DFT results

## Pd2AuBi4 in R-3m, no. 166
HSE results
theoretical energy band gap: 0.00 eV

## HfCuGeSi in P4/nmm, no. 129, (1 0 0)-oriented surface, 11.1 Å thick
TASK results
theoretical energy band gap: 0.00 eV

## 211 MAX phase Ta2AlC, (11-20)-oriented surface, 6.1 Å thick
GGA-PBEsol results
theoretical energy band gap: 0.00 eV
lab value: bulk Ta2AlC (211 MAX phase, P63/mmc): band gap 0 eV (a metal, no gap)

## CdHg3Se2Te2 in R3m, no. 160, (11-20)-oriented surface, 6.7 Å thick
r²SCAN results
theoretical energy band gap: 1.13 eV

## Li4IrO4 in I4/m, no. 87
HSE results
remark: not the ground state; doubtful: two programs disagree under PBEsol
theoretical energy band gap: 2.04 eV

## Co6Zn2CdSi3 in Cmmm, no. 65
HSE12 results
theoretical energy band gap: 0.00 eV

## Mg4In5Ga, (001)-oriented slab, ~14 Å thick, indexed on the ordered crystal's axes, outermost In replaced by Pb
GGA-PBEsol results
theoretical energy band gap: 0.00 eV

## BaSr3Po4 in Pm-3m, no. 221
r²SCAN results
theoretical energy band gap: 1.94 eV

## La3RhNi2Sn3 in P-62m, no. 189, (10-10)-oriented surface, 19.2 Å thick
HISS results
theoretical energy band gap: 0.00 eV

## GaSF in Pnnm, no. 58, two-dimensional structure, 1-layer slab
HSE06+D3 results
theoretical energy band gap: 5.10 eV

## SnSb3Te6 in Cm, no. 8
HSE06+D3(BJ) results
theoretical energy band gap: 0.00 eV

## V3Rh7, (100)-oriented slab, ~13 Å slab cut parallel to {110} of the cubic parent structure, with Co occupying the outermost Rh sites
r²SCAN results
remark: doubtful
theoretical energy band gap: 0.00 eV

## CoNi3Cu2 in P-3m1, no. 164, (0001)-oriented surface, 12.2 Å thick
PBEsol+DMFT results
theoretical energy band gap: 0.00 eV

## RbSbTe2 in R3m, no. 160, (11-20)-oriented surface, 8.9 Å thick
HISS results
theoretical energy band gap: 1.92 eV

## RuIrO4 in I4_1md, no. 109, (1 0 0)-oriented surface, 9.5 Å thick
PBEsol+DMFT results
theoretical energy band gap: 0.00 eV

## Ag2H2F5 in Immm, no. 71, (0 1 0)-oriented surface, 9.6 Å thick
HSE03 results
theoretical energy band gap: 0.00 eV

## Sr3CaPd4P4 in Pmm2, no. 25
WC results
theoretical energy band gap: 0.00 eV

## HfRhPtIn in I-4m2, no. 119, (1 0 0)-oriented surface, 6.3 Å thick
HSEsol+SOC results
theoretical energy band gap: 0.00 eV

## KHSe3 in P-1, no. 2, (0 0 1)-oriented surface, 12.6 Å thick
HSE results
theoretical energy band gap: 1.83 eV

## SrHgO2 in R-3m, no. 166, (11-20)-oriented surface, 11.5 Å thick
HSE results
theoretical energy band gap: 3.54 eV

## PtZn3 in I4/mmm, no. 139, (1 0 0)-oriented surface, 9.5 Å thick
AM05 results
theoretical energy band gap: 0.00 eV

## Sr2AgGa in Amm2, no. 38, (0 1 0)-oriented surface, 6.8 Å thick
HSE results
theoretical energy band gap: 0.00 eV

## BaTl2S2 in R-3m, no. 166
HSE results
theoretical energy band gap: 2.27 eV

## HfPdSi in Pnma, no. 62
HSE results
theoretical energy band gap: 0.00 eV

## Hf2ZnN in R-3m, (11-20) surface, 9.6 Å film
HSE results
theoretical energy band gap: 0.00 eV

## CoNiSn4 in R-3m, no. 166
r²SCAN results
theoretical energy band gap: 0.00 eV

## Lu2MoO6 in I-42m, (101) surface, 3.9 Å film
HSE results
theoretical energy band gap: 5.06 eV

## MgHg4STe4 in I-4m2, no. 119, (1 0 0)-oriented surface, 9.1 Å thick
N12-SX results
theoretical energy band gap: 1.26 eV

## Nb3Cr in Fm-3m, no. 225, (1 1 0)-oriented surface, 11.2 Å thick
WC results
theoretical energy band gap: 0.00 eV

## Mg3Au2In in P4/mmm, (101) surface, 9.4 Å film
r²SCAN+D3(BJ)-ATM results
theoretical energy band gap: 0.00 eV

## CsAuS2 in P4/mbm, no. 127
DD-r²SCANH results
theoretical energy band gap: 2.41 eV

## Mg3AgCu2 in P4/mmm, no. 123
LDA results
theoretical energy band gap: 0.00 eV